Calculated properties

the second transition state in the aqueous cleavage of the In-Sb bond of InCl2(H2O)-SbH2 (a cluster model of InSb) by HF, 3 further explicit waters, etchant at 1 mol/L, a path on which the metal first binds the new group; at this point: H transfer / ωB97M-V/SMD//B3LYP-D4 / In-Sb WBO (bond to leaving group): 0.82 / IAO atomic charge at the In centre: 1.09 e / IAO partial charge of the leaving antimony atom: 0.51 e
vacuum-separated HfO2 (010) slab containing 6 cation planes and constructed from the nonpolar orthorhombic structure (space group Pbcn), indices based on a 4.9 × 5.7 × 5.2 Å unit cell, bare surfaces / HSE06 on r2SCAN+rVV10 geometries (remark: not checked against measurements; the k-mesh can miss a band edge) / VBM depth below the mean vacuum level of the two faces: 8.02 eV / depth of the conduction band minimum below the vacuum level, averaged over both faces: 2.23 eV / calculated energy band gap (counting any surface states): 5.79 eV
substitutional C on the N site at the 180° domain wall lying in the (10-10) plane of wurtzite AlN, zigzag inversion domain boundary (IDB*), charge state q = -1, one defect per 93 Å² of wall, planar wall motion / r2SCAN on r2SCAN+rVV10 geometries (remark: not checked against measurements; uncorrected for its images' field, which can attract the wall) / Ea for the wall step through the defect, easier direction: 2.925 eV / domain-wall step barrier through the defect, harder direction: 3.029 eV / maximum cumulative energy rise as the domain wall passes the defect, easier direction: 3.172 eV / overall activation energy for the domain wall to cross the defect, harder direction: 3.194 eV
a Si dangling bond (backed by three N) near the interface of SiO2 on Si3N4, 2.0 Å into the amorphous Si3N4 from interface 1 / TASK (remark: one site in one model; the same calculation in HSE06 missed its lab check) / disproportionation energy U_eff for 2 D^q → D^(q+1) + D^(q−1), q = 0: 2.12 eV
SiC (P63mc), recoiling C atom, 4H polytype, on one of the polytype's inequivalent sites, bonded to 4 Si, 192-atom cell at 0 K, kicked along [-0.03 -0.97 1 0.8], 57° from pointing at a bonded neighbour, on a line that passes 1.6 Å from the Si atom 4.1 Å ahead, one trajectory after a recoil of 22.6 eV / r2SCAN molecular dynamics / instantaneous KE of the primary recoil (t = 2.36 fs): 20.51 eV / instantaneous KE of the primary recoil (t = 3.55 fs): 18.52 eV / instantaneous KE of the primary recoil (t = 4.78 fs): 16.48 eV / instantaneous KE of the primary recoil (t = 7.43 fs): 13.26 eV / instantaneous KE of the primary recoil (t = 11.18 fs): 10.07 eV / instantaneous KE of the primary recoil (t = 16.42 fs): 6.36 eV
reaction Cu(hfac)2* → Cu(CF3C(O)CC(CF3)O)(hfac)* + H* on Cu(111), hfac: hexafluoroacetylacetonate / r2SCAN+rVV10//rev-vdW-DF2 (remark: the same calculation in rev-vdW-DF2 missed its lab check; the barrier may be too low, as DFT didn't follow the whole path) / reaction barrier measured from the adsorbed reactant: 1.09 eV / saddle-point energy with respect to the gaseous reactant: -0.99 eV
*SiH3SiH2SiH2 → *SiH2SiH2 + *SiH3 on the Si-terminated (111) facet of C54-TiSi2 / harmonic transition-state theory on RPBE//rev-vdW-DF2 / log10 kf(200 °C) in s⁻¹: 8.6 / log10 kf(300 °C) in s⁻¹: 9.3 / log10 kf(400 °C) in s⁻¹: 9.7 / log10 of the site-normalized backward rate constant in s⁻¹ at unit coverages, 300 °C: 7.6
free pair of neutral hydrogen and chromium atoms, lowest electronic state found, classical scattering, repulsive part of the potential, vs. center-of-mass energy / scalar-relativistic CCSD(T) (remark: not checked against measurements) / momentum transfer cross-section σmt at a collision energy of 100 eV: 0.781 Å² / momentum transfer cross-section σmt at a collision energy of 300 eV: 0.355 Å²
loss of H⁺ and H2O from the neutral complex [Sb(C4H4O6)(OH)(H2O)] to form [Sb(C4H3O6)(OH)]⁻ in water, ligand, in any protonation state: L-tartrate / DLPNO-CCSD(T)/CBS//B3LYP-D4 plus ωB97M-V/SMD solvation with no outer waters and a literature proton hydration energy (remark: the same calculation in ωB97M-V/SMD missed its lab check; the method's mean absolute error on like measurements is 4.4 log units) / negative base-10 logarithm of the acid dissociation constant at 25 °C: 3.2
unsupported 6-cation-layer Hf0.5Zr0.5O2 (110) slab cleaved from the tetragonal P42/nmc phase, hkl relative to a 3.6 Å × 3.6 Å × 5.2 Å cell, alternating Hf and Zr cation planes, each surface covered with 3 H2O per 26 Å² cell / r2SCAN+rVV10 (remark: not checked against measurements; some molecules are loosely bound and turn easily; sensitive to the arrangement of H) / mean bond length in cation plane 1 from the higher-E_vac surface: 2.194 angstrom / mean bond length in cation plane 2 from the higher-E_vac surface: 2.129 angstrom / mean bond length in cation plane 3 from the higher-E_vac surface: 2.155 angstrom / mean bond length in cation plane 4 from the higher-E_vac surface: 2.155 angstrom / mean bond length in cation plane 5 from the higher-E_vac surface: 2.129 angstrom / mean bond length in cation plane 6 from the higher-E_vac surface: 2.193 angstrom
gaseous FeO(OH), name: hydroxooxoiron / ωB97M-V//ωB97X-D3(BJ) (remark: not checked against measurements; a ground state's spin is unsure; spin-contaminated) / vertical ionisation energy (VIE): 10.27 eV
Si-Si bond oxidation by H2O2 in water (silicon cluster model Si(OH)3-SiH3), 1 further explicit water, etchant at 1 mol/L, an alternative to the lowest path found, one-step oxidation / LC-ωPBE-D3(BJ)/SMD//B3LYP-D4 (remark: this method missed its lab check) / Gibbs free energy barrier at 25 °C (largest rise from the reactants or any preceding minimum): 166.5 kJ/mol